Calculated properties

formula; symmetry; system; theory; remark; result
the gas-phase reaction MoF6 + SiH3NHSiH3 → Mo(N(SiH3)2)F5 + HF; -; "second reactant: a molecular model of an imide bridge; surface modeled: silicon nitride"; r2SCAN-D4//ωB97X-D3(BJ); not checked against measurements; Δ‡H at 298 K (singlet PES, referenced to separated reactants) 74.8 kJ/mol
tetragonal Mo2N; I41/amd; free-standing 0.79 nm thick (001) film, 12 atomic layers, 300 K, current along the less conductive in-plane <100> axis; r2SCAN; not checked against measurements; "ballistic electrical conductance per unit transverse length 3.98 G₀/nm; area-normalized ballistic conductance 0.389 ×10¹⁵ S/m²; Sharvin conductance per unit area relative to the bulk value 0.422; ratio of electrical conductivity to that of the bulk for a common constant relaxation time 0.321"